DFT results

r²SCAN ΔSCF gives a H interstitial defect neighboring a H interstitial defect in monoclinic HfO2 (charge 0, atom: Hf with 2 H at 2.03 to 2.09 Å and 7 O at 2.07 to 2.25 Å, 2.0 Å from the defect) (remark: such values missed their lab check, which had only other elements; the frozen core may make Hf's shifts 10 to 20% too large) a Hf 4f core-level shift relative to the perfect crystal of 0.00 eV, an initial-state contribution to the Hf 4f core-level shift relative to the perfect crystal of 0.05 eV and a final-state relaxation contribution to the Hf 4f BE shift from the perfect-lattice value of -0.05 eV.
HSE06 ΔSCF predicts that a Hf atom (bonded to 6 O at 1.95 to 2.23 Å and 1 H at 2.43 Å; bonded to the added H; 1.1 Å into the monoclinic HfO2 from the interface) at interstitial H (charge -1; 0.8 Å into the amorphous SiO2 from the interface) in a stack of amorphous SiO2 with a monoclinic HfO2(001) overlayer (remark: atoms' shifts narrowly missed their lab check; one small model of the interface; the frozen core made Hf's shifts 21% too large in test molecules) has a Hf 4f core-level shift relative to the mean binding energy inside the defect-free monoclinic HfO2 of -0.71 eV.